We ran scalar-relativistic r²SCAN on an isolated Mn⁰–Sn⁰ atom pair (lowest electronic state found, spin-unrestricted) and found that its expectation value of S² (1.3 Å apart) is 1.51, its expectation value of S² (1.4 Å apart) is 4.08, its expectation value of S² (1.5 Å apart) is 8.89, its expectation value of S² (1.6 Å apart) is 8.91, its expectation value of S² (1.8 Å apart) is 4.43 and its expectation value of S² (2 Å apart) is 4.85. When interstitial N next to a substitutional Te dopant in Si (silicon) (charge +1, Cs symmetry, local vibrational mode: the highest of 3) is calculated with RPBE at r²SCAN's lattice, the harmonic wavenumber (64-site cell, one k-point) is 1013 cm-1. We ran transition-state theory on rev-vdW-DF2//r²SCAN+rVV10 on tricarbonyl(1,3-cyclohexadiene)ruthenium adsorbed on a full inhibitor layer of bis(dimethylamino)dimethylsilane (bound by SiMe2(NMe2)2 + H* → SiC4H12N* + C2H7N; 2.1 per nm²) on a-SiO$_{2}$ slab with 4.1 surface OH per nm² (1.45 nm² cell) (remark: not checked against measurements; one patch of a glass that a learned potential made; the slab has a lower form; with estimated vibrations) and found that its Arrhenius activation energy of molecular desorption (250 °C) is 0.57 eV, its log10 of the rate constant of molecular desorption in s⁻¹ (150 °C) is 11.2 and its log10 of the rate constant of molecular desorption in s⁻¹ (250 °C) is 12.6. When Hf$_{0.5}$Zr$_{0.5}$O$_{2}$ (polar orthorhombic, Pca2_1) co-doped with Al on 6.25% and Y on 6.25% of cation sites, with charge-compensating vacancies on 3.12% of the O sublattice (stress-free, one quasi-random Hf14Zr14Al2Y2O62 cell, uniform polarization reversal with oxygen crossing the cation planes, through Pbcm) is calculated with r2SCAN meta-GGA (remark: not checked against measurements), the switching barrier is 159.9 meV per formula unit, the energy of the reversed state relative to the start, with the dopants left in place is 6.3 meV per formula unit and the spontaneous polarization (half the charge switched along c) is 78.6 μC/cm².